Calculated properties

Formula & Space group & Functional & Result \\
\hline
La2ScRh4Si3 & P-4m2 & r2SCAN & unscreened plasma energy of free electrons 3.41 eV; least unscreened plasma energy over polarisations 2.90 eV; lowest plasmon 15.24 eV; sunlight absorbed by an opaque piece 48 %; daylight through a 10 nm film 28 %; width of hyperbolic range 0.00 eV \\
CaAu6In5 & C2/m & r2SCAN & unscreened plasma energy of free electrons 5.33 eV; least unscreened plasma energy over polarisations 3.93 eV; lowest plasmon 10.81 eV; plasmonic quality −ε1/ε2 at 633 nm 1.1; sunlight absorbed by an opaque piece 23 %; daylight through a 10 nm film 23 % \\
monoclinic Mo4V4W5 & C2/m, no. 12 & r2SCAN & unscreened plasma energy of free electrons 6.30 eV; least unscreened plasma energy over polarisations 6.16 eV; lowest plasmon 10.91 eV; plasmonic quality −ε1/ε2 at 633 nm 0.05; sunlight absorbed by an opaque piece 35 %; daylight through a 10 nm film 17 % \\
cubic MnNbRhRu & F-43m, no. 216 & r2SCAN & unscreened plasma energy of free electrons 3.31 eV; lowest plasmon 10.02 eV; sunlight absorbed by an opaque piece 42 %; daylight through a 10 nm film 12 %; mean interband ε2 from 800 to 2500 nm 39 \\